InAs (F-43m) with Mg on 6.25% of the In sites (1.1×10²¹ cm⁻³), periodic array of neutral dopants, at the undoped r2SCAN+rVV10 lattice, site symmetry -43m; r2SCAN meta-GGA (remark: not checked against measurements); mean nearest-neighbour distance of magnesium: 2.589 angstrom; displacement of the Mg atom from its ideal lattice site: 0.00 angstrom; average nearest-neighbor distance of the replaced atom in the undoped crystal: 2.634 angstrom
ZnO (P63mc) with Mg on 1.39% of the Zn sites (5.9×10²⁰ cm⁻³), periodic array of neutral dopants, at the undoped r2SCAN lattice, site symmetry 3m; r2SCAN meta-GGA (remark: not checked against measurements); mean nearest-neighbour distance of magnesium: 1.958 angstrom; min. NN distance of Mg: 1.956 angstrom; longest Mg nearest-neighbor bond length: 1.964 angstrom; displacement of the Mg atom from its ideal lattice site: 0.01 angstrom; average nearest-neighbor distance of the replaced atom in the undoped crystal: 1.973 angstrom